## ordered Bi2Te0.5Se2.5 (Pm)
optB86b-vdW results
theoretical density: 7.53 g/cm3
ΔE vs. competing phases: 2 meV atom⁻¹

## NaGaSe2 (I-42d)
PBE results
theoretical density: 3.77 g/cm3
cohesive energy E_c: 3.10 eV per atom

## Sc2RhSi2 (C2/c)
r2SCAN results
theoretical density: 4.94 g/cm3
ΔE vs. competing phases: 73 meV atom⁻¹
cohesive energy E_c: 5.55 eV per atom
DOS at E_F: 0.74 per eV per atom

## Cs2PdBr4 (P4/mmm)
optB86b-vdW results
theoretical density: 4.05 g/cm3
ΔE vs. competing phases: 13 meV atom⁻¹